DFT results

formula & symmetry & theory & resistivity–mean free path product along the worst axis [×10⁻¹⁶ Ω m²] \\
\hline
Sr2Rh4SnGe3 & P-4m2 & r2SCAN & 60.2 \\